Simulation summary

Compound & Theory & log10 of the forward reaction rate per site in s⁻¹ at unit coverages and 200 °C & log10 of the forward reaction rate per site in s⁻¹ at unit coverages and 300 °C & log10 of the forward reaction rate per site in s⁻¹ at unit coverages and 400 °C & Base-10 logarithm of the per-site reverse rate constant in s⁻¹ at 300 °C and unit coverages \\
\hline
surface reaction C$_{6}$H$_{6}$(ads) + O(ads) → cyclo[CCHCHCHCHCH](ads) + OH(ads) on Ru(0001) & harmonic transition-state theory on RPBE//rev-vdW-DF2 & -5.4 & -2.2 & 0.1 & 6.3 \\